DFT results

crystal	case	theory	remark	ΔE relative to AbC AbC stacking [meV per unit cell]
parallel bilayer of SnSe2 in AbC CaB stacking	sites lettered from the bottom, anions in capitals	HSE06-D3(BJ) on r²SCAN+rVV10 geometries	not checked against measurements; sensitive to the layer spacing, which this method didn't relax	142.48
parallel bilayer of HfSe2 on ZrSe2 in AbC CaB stacking	sites lettered from the bottom, anions in capitals, strained to a common lattice	HSE06-D3(BJ) on r²SCAN+rVV10 geometries	not checked against measurements; sensitive to the layer spacing, which this method didn't relax	138.89